DFT results

We ran RPBE ΔSCF on r2SCAN+rVV10 geometries on a surface Ru atom (bonded to O and 9 Ru, and to 2 Si of the adsorbate; 1.2 Å below the adsorbate-free surface's top heavy atom) beside reacted Si2H6 (split into 2 × SiH2 (on O and Ru) and 2 × H (on Ru)) on Ru(0001), with a quarter layer of O in hcp hollows (2×2) (coverage 0.99 per nm²) (remark: its lab check passed, but had no case like this; other products may be lower) and found that its binding energy Eb of the ruthenium 3d5/2 level with respect to the Fermi energy after calibration to one experimental line is 279.93 eV and its Ru 3d5/2 CLS relative to the substrate component is -0.07 eV.

We ran r2SCAN+rVV10 on the reaction Si-O + HCl → Si-Cl + H-O of one molecule with one Si-O bond in Si36O75H6 model of amorphous SiO2 with a 1:6 OH-to-Si ratio (precursor state, intact molecule beside a representative 1.64 Å bond in a 132° Si–O–Si bridge, target Si bound to 4 O, departing O to 2 Si) (remark: the glass is a bond-switching model) and found that its Si···O separation of the attacked centre and the leaving atom is 1.62 angstrom, its Si–Cl distance (attacked atom to the molecule's Cl) is 4.90 angstrom, its internuclear distance r from the transferred H to the Cl of the attacking molecule is 1.29 angstrom and its distance between the leaving-group oxygen and the transferring hydrogen is 6.55 angstrom.

We ran PBEsol ΔSCF on r2SCAN+rVV10 geometries on a C atom (in C12H30HfN3; bonded to 2 H, N and C; one of 6 alike) of the adsorbed product of the step N-H* + Hf(NEt2)4 → N-Hf(NEt2)3* + HNEt2 on NH2/NH-terminated β-Si3N4(0001) with 6.0 NH2 nm⁻² and 6.0 NH nm⁻² (0.67 nm⁻² coverage) (remark: its lab check passed, but had no case like this; the product may have lower forms) and found that its C 1s binding energy (referenced to the vacuum level of the adsorbate-free surface, calibrated to one measured line) is 289.42 eV.

We ran r2SCAN on an O vacancy defect (Vac_O) in wurtzite beryllium oxide (P63mc, no. 186) (most favourable atomic arrangement for each defect charge) (remark: not checked against measurements) and found that its minimum principal component of the elastic dipole tensor, charge state +2, Fermi level at the valence band maximum (positive for expansion) is 4.7 eV, its middle eigenvalue of the elastic dipole tensor, charge state +2, EF at the valence band maximum (positive for lattice expansion) is 4.7 eV and its largest principal elastic dipole component, q = +2, Fermi level referenced to and set at the VBM (positive sign for lattice dilation) is 14.2 eV.

When migration of the F_O–Vac_O pair in polar orthorhombic hafnium oxide (Pca21, no. 29) (path: the lowest for long-range travel along one line, charge +3) is calculated with HSE06 (remark: the pair may not be bound; a rival form or path lies close; not checked against measurements), the pressure derivative of the migration barrier, dE_m/dP is 1.2 Å³, the strain derivative of the migration barrier for biaxial strain in the (001) plane (tensile positive) is -14 meV/% and the dE_m/dε (uniaxial stress ∥ [100], tensile ε > 0) is 20 meV/%.

When an isolated system of one neutral ruthenium atom and one neutral cesium atom (lowest state identified, spin-unrestricted SCF) is calculated with scalar-relativistic r2SCAN, the mean-square total spin ⟨S²⟩ at a distance of 0.8 Å is 0.75, the mean-square total spin ⟨S²⟩ at a distance of 0.9 Å is 0.75, the mean-square total spin ⟨S²⟩ at a distance of 1 Å is 0.75, the mean-square total spin ⟨S²⟩ at a distance of 1.1 Å is 0.75, the mean-square total spin ⟨S²⟩ at a distance of 1.2 Å is 0.75 and the mean-square total spin ⟨S²⟩ at a distance of 1.3 Å is 0.75.

We ran ωB97X-D3(BJ) on the product complex of the gas-phase ligand exchange Al(N(CH3)2)3 + AlH3 → AlH(N(CH3)2)2 + AlH2(N(CH3)2) (spin singlet) and found that its relative entropy at 298 K and 1 bar (vs. separated reactants) is -176.5 J/(mol K), its r_N–Al (extra reactant–reactant bond) is 1.95 angstrom, its order of the additional nitrogen-aluminum bond between the two reacting species from Mayer analysis is 0.65 and its Hirshfeld charge of the first reactant fragment is 0.17 e.

We ran HSE06 on r2SCAN+rVV10 geometries on the 180° domain wall on the (110) plane in tetragonal BaTiO3 (-1% in-plane biaxial strain, polar axis out of plane) (remark: not checked against measurements; may not be converged with the cell's length) and found that its DW migration barrier (whole wall, one step) is 58.0 mJ/m².

We ran LAK ΔSCF on r2SCAN geometries on an O atom (neighbours Ga at 1.84 Å (which has 4 O), Ga at 1.85 Å (4 O), Zn at 2.06 Å (5 O); H at 2.27 Å; 2.27 Å from the defect) at an O vacancy holding one H (charge -1; as H on metal; the missing O was bonded to 3 In; nearest metals In at 1.9 Å, In at 1.9 Å, In at 2.0 Å, Zn at 2.9 Å and Ga at 3.5 Å) in a-InGaZnO4 cooled at a rate of 3 × 10¹² K/s (remark: not checked against measurements; a learned potential made the glass; metals trap two of the electrons, and in HSE06 such forms are almost never as stable as charge +1; includes a lasting rearrangement of the glass; without the cell's charged background, about 0.2 eV higher per unit of positive charge) and found that its ΔBE(O 1s) relative to the O mean in the defect-free film is -0.10 eV.

We ran HSE06 on r2SCAN+rVV10 geometries on antipolar orthorhombic (Pbca) HfO2 with Ti on 12.5% of the cation sites (stress-free, one quasi-random Hf28Ti4O64 cell) (remark: not checked against measurements) and found that its total energy relative to the ferroelectric orthorhombic phase (Pca21) is -6.2 meV per formula unit.

We ran r2SCAN ΔSCF on r2SCAN+rVV10 geometries on a surface Ir atom (bonded to 9 Ir, and to C of the adsorbate; 0.2 Å above the adsorbate-free surface's top heavy atom) beside reacted HCHO (split into CHO (on Ir) and H (on Ir)) on clean Ir(111) (0.98 nm⁻² coverage) (remark: other products may be lower) and found that its binding energy Eb of the iridium 4f7/2 level with respect to the Fermi energy after calibration to one experimental line is 60.69 eV, its Ir 4f7/2 CLS relative to the substrate component is -0.12 eV, its Ir 4f7/2 initial-state shift vs. the substrate line is -0.36 eV and its relaxation contribution to the Ir 4f7/2 chemical shift with respect to the substrate peak is 0.24 eV.

When an In-on-B substitution (In_B) in h-boron nitride (P63/mmc, no. 194) is calculated with DD-RSH-CAM (remark: a further charge may be stable), the most positive thermodynamically stable charge state is 1 e and the lowest stable charge state is -2 e.

When an Au-on-Si substitution (Au_Si) in quartz (silica) (P3221, no. 154) (charge -2, spin 1/2, about C1 symmetry, nucleus: O with 1 Si at 1.57 Å and 1 Au at 1.97 Å, 1.97 Å from the atom with the most spin, the lower in isotropic coupling's size of 2 such) is calculated with DD-PBE0 on HSE06 geometries, the isotropic part of the ¹⁷O hyperfine tensor is -15.7 MHz, the ¹⁷O anisotropic hfi parameter (A∥ − a)/2 is -9.19 MHz, the e²qQ/h for ¹⁷O is -4.73 MHz and the integrated spin magnetization in the atom's Voronoi volume is 0.055 electrons.

We ran r2SCAN on a substitutional nitrogen impurity (N_O) in amorphous In-Ga-Zn-O of composition In:Ga:Zn = 4:1:1 (n-type limit (EF at the CBM), chemical potentials set by ½N2 and ½O2, original first shell of the O site: Ga at 1.82 Å, In at 2.11 and 2.17 Å) (remark: a learned potential made the glass; not checked against measurements, and a related check on crystals missed; one site in one model) and found that its energy of formation for charge state +1 is 5.44 eV and its energy of formation for charge state -1 is 4.59 eV.

When polar orthorhombic (Pca21) Hf0.5Zr0.5O2 ((111) film at -3% biaxial strain, one quasi-random Hf16Zr16O64 cell, uniform polarization reversal with oxygen crossing the cation planes, through Pbcm) is calculated with LDA (remark: the same calculation in r2SCAN+rVV10 missed its lab check; real films switch at far lower fields), the intrinsic switching field from the maximum slope of the energy path, forward is 16.9 MV/cm and the backward intrinsic coercive field (maximum-slope estimate from the switching path) is 16.3 MV/cm.

We ran PBEsol on Cu diffusion along the Σ5 (210)[001] symmetric tilt grain boundary in fcc Al (remark: the same calculation in r2SCAN missed its lab check) and found that its segregation energy from the energetically most favorable site in bulk aluminum (negative if exothermic) is -0.61 eV.